Computed values

We ran LAK on r²SCAN geometries on an O atom (bonded to 3 In and 1 Zn; 2.00 Å from the defect) at an O vacancy (charge +2; the missing O was bonded to 1 In and 3 Zn; nearest metals In at 1.9 Å, Zn at 2.2 Å, Zn at 2.6 Å, Zn at 3.0 Å and Zn at 3.3 Å) in amorphous In-Zn mixed oxide with a molar In-to-Zn ratio of 1:1 (remark: such values missed their lab check; a learned potential made the glass; includes a lasting rearrangement of the glass) and found that its ¹⁷O C_Q is -3.38 MHz.
We ran HISS on P on N's site in wurtzite AlN (P63mc) (net spin 0 μB at charge +2 and 1 μB at charge +1, in a metastable form at charge +2) (remark: a lower electronic state was found; such values missed their lab check) and found that its ΔE_rel at q = +2, initial geometry q = +1 is 1.37 eV and its ΔE_rel at q = +1, initial geometry q = +2 is 3.45 eV.
When an ordered monolayer of the carboxylic acid C19H38O2 (R-COOH → RCOO* + ½ H2, R = octadecyl) on bare Nb(110) (5.21 molecules per nm², 2 per cell) is calculated with optB88-vdW on rev-vdW-DF2 geometries (remark: not checked against measurements; noisy by about 0.05 eV), the work function Φ of the uncoated substrate is 4.71 eV.
When the (101) twin boundary in monoclinic HfO2 with Zr substituted on a Hf site (substituting on the most compressed Hf site, charge 0, one solute atom per 0.82 nm²) is calculated with DFT-r2SCAN (remark: not checked against measurements), the segregation energy E_seg (zero: solute substituting in bulk HfO2, negative: bound) is 0.00 eV.
When HI adsorbed on Mo(110) precovered with 1.1 PhMe per nm² (1.75 nm² cell) is calculated with rev-vdW-DF2, the net Bader charge of the adsorbate is -0.20 e, the work-function difference between the surface with and without the adsorbate is -0.12 eV and the highest harmonic vibrational frequency of the adsorbate is 1332 cm^-1.
When the gas-phase oxidative addition of HBr to RhH(CO)3 to form RhH2Br(CO)3 is calculated with ωB97X-D3(BJ), the Hirshfeld charge on Rh in the product is 0.23 e.
When a free-standing [110] nanowire (d = 1.04 nm) of tantalum monocarbide (TaC) (Fm-3m, cubic) (24 atoms per repeat, as Ta12C12, 300 K, current along the wire) is calculated with PBEsol on rescaled r²SCAN geometries (remark: not checked against measurements), the ballistic conductance for a Fermi level shift of -0.2 eV is 7.88 G₀, the ballistic conductance for a Fermi level shift of -0.1 eV is 5.95 G₀, the ballistic conductance for a Fermi level shift of +0.1 eV is 4.79 G₀ and the ballistic conductance for a Fermi level shift of +0.2 eV is 5.19 G₀.
We ran optB86b-vdW on r²SCAN geometries on the point defect Ca_Al in Ti2AlC (P63/mmc, hexagonal) (remark: not checked against measurements) and found that its dissolution energy of Ca with elemental bulk Ca and Al as reference states is 2.15 eV.